## ordered GaP0.4As0.2Sb0.4 (space group I-4m2, no. 119)
PET-MAD-S 1.6 (machine-learned potential) results
bulk modulus: 62 GPa